First-principles data

In3Ga3P2Sb3As in P1, triclinic
functional: MACE-MPA-0+D3(BJ) (machine-learned potential)
bulk modulus B0: 58 GPa

MgPtPd4 in Cmmm, neutral Pd vacancy (site 1 of 2), 36-atom cell, from the pure elements
functional: BEEF-vdW
remark: doubtful: it includes the strain energy of another functional's geometry
formation energy E_f: 1.09 eV